{"formula": "Si2Cl6* on Mo3Si(110) (Si-terminated) with 14.8 O per nm² pre-adsorbed", "case": "1.35 nm² cell", "xc": "r2SCAN+rVV10//rev-vdW-DF2", "remark": "the same calculation in rev-vdW-DF2 missed its lab check on clean surfaces; the surface itself rearranges; the layer rearranges into a lower form than its reference; the layer has a lower arrangement that the search missed", "adsorption energy (negative values indicate binding) [eV]": -0.46}
{"formula": "N2 on unpassivated, bare Ni(111)", "case": "coverage 1.20 per nm², intact", "xc": "r2SCAN+rVV10", "remark": "this method missed its lab check", "E_ads (negative for stable adsorption) [eV]": -0.57}
{"formula": "SiH2Cl2* on NiSi2(111) (Si-terminated) with 8.7 Cl per nm² pre-adsorbed", "case": "1.15 nm² cell", "xc": "r2SCAN+rVV10//rev-vdW-DF2", "remark": "the same calculation in rev-vdW-DF2 missed its lab check on clean surfaces; the surface itself rearranges", "adsorption energy (negative values indicate binding) [eV]": -0.25, "change in adsorbate binding energy from the clean surface (positive = weakened, negative = strengthened) [eV]": 0.11}
{"formula": "SiMe3Cl adsorbed on bare Ag(111)", "case": "coverage 0.87 per nm², intact", "xc": "r2SCAN+rVV10", "remark": "this method missed its lab check", "E_ads (negative for stable adsorption) [eV]": -0.54}